{"formula": "tetragonal Fe2VCSn", "sg": "P4/mmm, tetragonal", "xc": "PET-OMat-S (machine-learned potential)", "remark": "not the ground state", "frequency of the lowest Γ-point optical mode (negative values denote imaginary frequencies) [cm-1]": 86.99}
{"formula": "monoclinic C6H4BCl3N2Se", "sg": "C2/m, monoclinic", "case": "under 1.5 GPa pressure", "xc": "PET-OMAD-S+D3(BJ) (machine-learned potential)", "frequency of the lowest Γ-point optical mode (negative values denote imaginary frequencies) [cm-1]": 72.98}